Task: estimate the r2SCAN result for YScNb2Si2 (Ima2).
Answer: average volume per atom 19.7 Å^3/atom

Q: What does r²SCAN+D4 give for CTe$_{2}$ (Cmce) (at 4 GPa)?
A: The average volume per atom is 25.6 Å^3/atom.

Q: What does rVV10 give for SbPSe (P4/nmm)?
A: The average volume per atom is 23.9 Å^3/atom.

Task: estimate the r2SCAN result for CoPt$_{2}$Ni$_{5}$ (I4/mmm) (under uniaxial strain of -1.5% in the [001] direction).
Answer: average volume per atom 11.9 Å^3/atom

Q: What does r2SCAN give for Y4AuZn (P4/mmm)?
A: The average volume per atom is 26.9 Å^3/atom.

Task: estimate the MACE-MPA-0 (machine-learned potential) result for MgGaAlS$_{3}$Se (P1).
Answer: average volume per atom 23.5 Å^3/atom

Q: What does rSCAN give for CdPb4Se5 (I4/mmm) (+2% biaxial strain in the (110) plane)?
A: The average volume per atom is 29.2 Å^3/atom.

Q: What does PET-OMat-S (machine-learned potential) give for Rb$_{2}$NiH$_{4}$ (I4/mmm)?
A: The average volume per atom is 20.1 Å^3/atom.

Task: estimate the PBEsol result for Fe$_{2}$CoB$_{2}$ (Immm).
Answer: average volume per atom 8.4 Å^3/atom

Q: What does HSE06 give for Ca$_{6}$In$_{2}$O (Fm-3m)?
A: The average volume per atom is 27.9 Å^3/atom.

Q: What does PBEsol+U give for Sr2Ti2O5 (P4/mmm)?
A: The average volume per atom is 13.2 Å^3/atom.

Task: estimate the HSE06 result for Ca$_{2}$Ti$_{2}$SnO$_{8}$ (C2/m) (under uniaxial strain of -3% in the [001] direction).
Answer: average volume per atom 12.7 Å^3/atom

Q: What does PET-MAD-S 1.6 (machine-learned potential) give for YScAu2Si2 (P3m1)?
A: The average volume per atom is 19.1 Å^3/atom.

Q: What does rev-vdW-DF2 give for TaWS$_{2}$Se$_{2}$ (R3m)?
A: The average volume per atom is 19.7 Å^3/atom.

Q: What does PBEsol give for Sc$_{4}$CoCu$_{2}$Ga (R-3m) (biaxially strained by +1.2% in the (10-10) plane)?
A: The average volume per atom is 16.6 Å^3/atom.

Task: estimate the PET-OMat-S (machine-learned potential) result for MnAl2Ge (Cmcm).
Answer: average volume per atom 14.8 Å^3/atom

Q: What does r2SCAN give for Zr$_{2}$TaNi$_{4}$Si$_{4}$ (Imm2)?
A: The average volume per atom is 13.8 Å^3/atom.

Task: estimate the PBEsol+D3(BJ) result for BaCuPO$_{4}$ (I-4).
Answer: average volume per atom 15.6 Å^3/atom

Task: estimate the PBEsol result for K2PdF3Cl (Amm2).
Answer: average volume per atom 19.6 Å^3/atom

Task: estimate the PBEsol result for CrPtAl (P6$_{3}$/mmc) (remark: not the ground state).
Answer: average volume per atom 14.3 Å^3/atom

Q: What does N12 give for KB$_{6}$ (Pm-3m)?
A: The average volume per atom is 10.6 Å^3/atom.

Q: What does SevenNet-l3i5 (machine-learned potential) give for Fe$_{7}$Ru (Fm-3m)?
A: The average volume per atom is 11.6 Å^3/atom.

Q: What does r2SCAN give for PbCdSn$_{2}$Se$_{4}$ (Imma)?
A: The average volume per atom is 26.8 Å^3/atom.

Q: What does r2SCAN give for ordered SrPt$_{2}$Sn$_{0.5}$Ge$_{0.5}$Si (P-4m2) (at 16 GPa)?
A: The average volume per atom is 17.8 Å^3/atom.